compound; space group; case; functional; calculated Eg [eV]
Zr3InN; Pm-3m, No. 221; -3% uniaxial strain along [001], other dimensions held; AM05; 0.00
AgNaZn3O4; Cm, No. 8; -; r2SCAN meta-GGA; 0.38
InAl5P6; C222; -; DFT-LDA; 1.54
VPd2Au; P4/mmm; -; HSE06 hybrid DFT; 0.00